Crystal & Space group & System & Method & Remark & Result \\
\hline
diamond cubic Si & Fd-3m & Ta interstitial defect & r²SCAN & may be far off, from a poor partition & tantalum Bader net charge at a total defect charge of +2 0.98 e; tantalum Bader net charge at a total defect charge of 0 0.74 e; tantalum Bader net charge at a total defect charge of -1 0.66 e \\
hexagonal La$_2$O$_3$ & P-3m1 & Ta-on-La substitution & r²SCAN & this charge state isn't settled & tantalum Bader net charge at a total defect charge of -2 1.25 e \\
fluorite CaF$_2$ & - & Ta interstitial defect & r²SCAN & this charge state isn't settled & tantalum Bader net charge at a total defect charge of +5 3.27 e; tantalum Bader net charge at a total defect charge of +4 2.77 e; tantalum Bader net charge at a total defect charge of +3 2.23 e; tantalum Bader net charge at a total defect charge of +2 1.72 e; tantalum Bader net charge at a total defect charge of +1 1.26 e; tantalum Bader net charge at a total defect charge of 0 0.51 e \\
2H-WS$_2$ & P6$_3$/mmc & Ta-on-W substitution & r²SCAN+rVV10 & - & tantalum Bader net charge at a total defect charge of -1 1.80 e \\
GaInZnO$_4$ & R3m & Ta-on-Ga substitution & r²SCAN & - & tantalum Bader net charge at a total defect charge of +2 2.94 e \\
3C-SiC & - & Ta interstitial defect & r²SCAN & this charge state isn't settled & tantalum Bader net charge at a total defect charge of +1 1.21 e \\
zinc-blende GaSb & F-43m & Ta interstitial defect & r²SCAN+rVV10 & - & tantalum Bader net charge at a total defect charge of +2 0.91 e; tantalum Bader net charge at a total defect charge of 0 0.79 e \\
monoclinic ZrO2 & P21/c & Ta on Zr's site & r²SCAN & - & tantalum Bader net charge at a total defect charge of +1 3.04 e \\
TiZrPb$_2$O$_6$ & R3m & Ta-on-Zr substitution & r²SCAN & - & tantalum Bader net charge at a total defect charge of +1 2.98 e \\
rhombohedral Sb$_2$Te$_3$ & R-3m & Ta-on-Sb substitution & r²SCAN+rVV10 & - & tantalum Bader net charge at a total defect charge of +2 1.49 e; tantalum Bader net charge at a total defect charge of +1 1.39 e; tantalum Bader net charge at a total defect charge of 0 1.32 e \\
Al$_7$ScN$_8$ & Cm & Ta-on-Al substitution, ordered alloy, Wyckoff position 2a, coordinated by 4 N at an average distance of 1.91 Å & r²SCAN & this charge state isn't settled & tantalum Bader net charge at a total defect charge of 0 1.84 e; tantalum Bader net charge at a total defect charge of -1 1.45 e \\
ceria (CeO$_2$) & - & Ta-on-Ce substitution & r²SCAN & - & tantalum Bader net charge at a total defect charge of +1 2.98 e \\
YAG (Al$_5$Y$_3$O$_{12}$) & - & Ta interstitial defect & r²SCAN & - & tantalum Bader net charge at a total defect charge of +5 2.95 e; tantalum Bader net charge at a total defect charge of +4 2.53 e; tantalum Bader net charge at a total defect charge of +3 1.96 e; tantalum Bader net charge at a total defect charge of +2 1.36 e; tantalum Bader net charge at a total defect charge of -1 1.39 e \\
Al$_7$BN$_8$ & Cm & Ta-on-B substitution, ordered phase of the alloy & r²SCAN & - & tantalum Bader net charge at a total defect charge of +2 2.58 e; tantalum Bader net charge at a total defect charge of +1 2.23 e; tantalum Bader net charge at a total defect charge of 0 1.83 e; tantalum Bader net charge at a total defect charge of -1 1.39 e \\
anatase (TiO$_2$) & - & Ta-on-Ti substitution & r²SCAN & - & tantalum Bader net charge at a total defect charge of +1 3.06 e \\
zinc-blende InP & F-43m & Ta on In's site & r²SCAN+rVV10 & - & tantalum Bader net charge at a total defect charge of +2 1.74 e; tantalum Bader net charge at a total defect charge of +1 1.61 e; tantalum Bader net charge at a total defect charge of 0 1.44 e \\
zinc-blende CdS & F-43m & Ta on Cd's site & r²SCAN & - & tantalum Bader net charge at a total defect charge of +3 2.16 e; tantalum Bader net charge at a total defect charge of +2 1.96 e; tantalum Bader net charge at a total defect charge of +1 1.70 e \\
2H-MoS2 & P63/mmc & Ta on Mo's site & r²SCAN+rVV10 & - & tantalum Bader net charge at a total defect charge of -1 1.82 e \\
α-Ga$_2$O$_3$ & R-3c & Ta interstitial defect & r²SCAN & - & tantalum Bader net charge at a total defect charge of +5 2.99 e; tantalum Bader net charge at a total defect charge of +3 2.40 e \\
AlIn$_3$As$_4$ & P-43m & Ta interstitial defect, ordered phase of the alloy & r²SCAN+rVV10 & this charge state isn't settled & tantalum Bader net charge at a total defect charge of +2 1.18 e \\